formula & case & functional & remark & mean length of the stretching bonds [Å] \\
\hline
(101)-oriented alpha-cristobalite SiO$_2$ with 4.9 Q3 Si-OH surface sites per nm² & band of the O-H stretch of OH bonded to Si (one mode per cell) at the reacting site after the step O-HfCl3* + HCOOH → O-HfCl2(O2CH)* + HCl (earlier: HfCl4 binds at O-H and loses Cl as HCl), simulation cell of 1.6 nm² & rev-vdW-DF2 & the product may have lower forms & 0.973 \\